Q: What does TPSSh give for 2H-BaNiO3 [P63/mmc]?
A: The calculated Eg (direct) is 2.619 eV.